transition-state theory on rev-vdW-DF2//r2SCAN+rVV10 (no better than guessing on published processes) run on bare Pt(111) versus amorphous SiO2 with 4.1 OH per nm², initial uptake of tricarbonyl(trimethylenemethane)ruthenium after the inhibitor trimethoxy(propyl)silane (100 Pa; a layer with a one-molecule gap in each cell wherever it stays), precursor at 10 Pa (remark: this method missed its lab check on sticking probabilities; first steps on ideal surfaces, not a film's selectivity; one patch of a glass that a learned potential made; the limits are for a further step that takes 1 s or no time; the reference surface relaxed to a lower form; the slab has a lower form; this approach missed its lab check on selectivity; uptake on Pt(111) is rough) finished: lower bound on the orders of magnitude by which uptake is faster on Pt(111) than on SiO2 at 250 °C = 7.9, lower bound on the orders of magnitude by which uptake is faster on Pt(111) than on SiO2 at 350 °C = 7.5, upper bound on log10 of the uptake-rate ratio, Pt(111) to SiO2, at 250 °C = 10.3, upper bound on log10 of the uptake-rate ratio, Pt(111) to SiO2, at 350 °C = 11.6